First-principles data

Within r2SCAN, Sm2PdO4 (Cmce) is found to have an average volume per atom of 13.9 Å3/atom.